DFT results

crystal & symmetry & theory & remark & heat of formation [eV atom⁻¹] & experiment \\
\hline
Bi$_2$CdS$_4$ & C2/m & HSE06+D3 & - & -0.5 & - \\
CdI2-type SnSe$_2$ & - & revPBE & it relaxed far from the starting structure & -0.3 & formation enthalpy = -124.7 kJ/mol (298 K) \\
C14 Laves phase NbFe$_2$ & P6$_3$/mmc & MACE-MPA-0 (a learned potential that was trained on PBE), at its own relaxed structure and not DFT's & - & -0.1 & formation enthalpy = -14.7 kcal/mol (298 K) \\
Ru2Si3 & Pbcn & BEEF-vdW, with its ensemble's spread & - & -0.6 & - \\
A15 Nb3Ge & Pm-3n & AM05 & - & -0.3 & - \\
CdGeP$_2$ chalcopyrite & - & revTPSS & - & -0.1 & formation enthalpy = -97.2 kJ/mol, or -0.252 eV/atom \\
kagome-staircase Ni$_3$V$_2$O$_8$ & - & BEEF-vdW & - & -1.6 & - \\
permingeatite (Cu$_3$SbSe$_4$) & - & revPBE+D3 & - & 0.0 & formation enthalpy = -178.6 kJ/mol (298 K, EMF) \\